PbSe2 in Pa-3, no. 205, point defect Bi_Se, site fraction 1/16 by SCAN+rVV10 (remark: doubtful: it includes the strain energy of another functional's geometry) -> substitution energy E_sub 0.9 eV
Ti8C5 in R-3m, no. 166, point defect S_C (site 3 of 3), site fraction 1/10 by PBEsol -> substitution energy E_sub -0.1 eV
PtPd9Sn2 in P4/mmm, Bi substituting for Sn, 1 in 4 by r²SCAN -> substitution energy E_sub 1.1 eV
Nb2GaC MAX phase in P6_3/mmc, no. 194, point defect Cl_C, site fraction 1/8 by r²SCAN (remark: doubtful: the cell may not be fully relaxed) -> substitution energy E_sub 3.9 eV
half-Heusler ZrPdGe, point defect Nb_Zr, site fraction 1/8 by r²SCAN -> substitution energy E_sub 2.0 eV
CuHgF5 in C2/m, no. 12, point defect Zn_Cu, site fraction 1/4 by r²SCAN -> substitution energy E_sub -1.3 eV
ZrMoSi4C6 in Pmm2, no. 25, point defect Hf_Zr, site fraction 1/4 by r²SCAN -> substitution energy E_sub -0.2 eV
Ti2ZnN in P63/mmc, Pd substituting for Zn, 1 in 8 by r²SCAN -> substitution energy E_sub -0.3 eV
Cu2InBi2Se2O4 in I4/mmm, no. 139, point defect Sn_Bi, site fraction 1/8 by r²SCAN (remark: doubtful: it includes the strain energy of another functional's geometry) -> substitution energy E_sub 0.1 eV
Nb5Si3 in P6_3/mcm, no. 193, point defect As_Nb (8-fold site), site fraction 1/20 by r²SCAN+SOC -> substitution energy E_sub 2.7 eV
Sr2Ag5Al3 in C222, no. 21, point defect Li_Ag (site 4 of 4), site fraction 1/15 by r²SCAN -> substitution energy E_sub 0.2 eV
Co3Si in P6_3/mmc, no. 194, point defect Al_Si, site fraction 1/6 by optB88-vdW (remark: doubtful: it includes the strain energy of another functional's geometry) -> substitution energy E_sub 0.6 eV
Y5TiN6 in C2/m, no. 12, point defect P_N (site 1 of 2), site fraction 1/18 by SevenNet-0 (machine-learned potential) -> substitution energy E_sub 2.0 eV
chalcopyrite CuBSe2, point defect Ru_Cu, site fraction 1/8 by SevenNet-0+D3(BJ) (machine-learned potential) -> substitution energy E_sub 1.3 eV
orthorhombic LaTiO3 in Pnma, H substituting for O (4-fold site), 1 in 24 by MACE-MPA-0 (machine-learned potential) -> substitution energy E_sub 5.0 eV
KVCl6 in F-43m, Mo substituting for V, 1 in 4 by PBEsol -> substitution energy E_sub 0.8 eV